Crystal & Case & Method & Remark & Relative energy ΔE referenced to 0.25 perovskite BaZrO3 and 0.75 perovskite BaSnO3 [meV per formula unit] \\
\hline
Sn-alloyed BaZrO3 perovskite with 6 Sn on the Zr sublattice per 8 formula units & a single unstressed quasi-random cell & HSE06 on r²SCAN+rVV10 geometries & not checked against measurements & -48.3 \\